{"formula": "FeBiO3", "sg": "P4mm, No. 99", "case": "-1.2% uniaxial strain parallel to [110]", "xc": "B3PW91", "remark": "doubtful: the step to a band edge, which was taken from another method's bands, may not hold here", "calculated bandgap energy [eV]": 3.5}
{"formula": "SnZnAl2N4", "sg": "Pm, No. 6", "case": "lattice parameters set to Sc2ZnSnN4 values", "xc": "PBEsol", "calculated bandgap energy [eV]": 0.5}
{"formula": "Ni2PtCo3", "sg": "P2/m, No. 10", "case": "+2.25% [010] uniaxial strain, lateral dimensions fixed", "xc": "EAM (force field)", "energy relative to the unstrained structure [meV per atom]": 4.899, "stress along the uniaxial loading direction (positive for tension) [GPa]": 5.860}
{"formula": "SrMgLiSi2", "sg": "P42/mmc", "case": "on the lattice of SrMgZnSi2", "xc": "HSE06", "calculated bandgap energy [eV]": 0.0}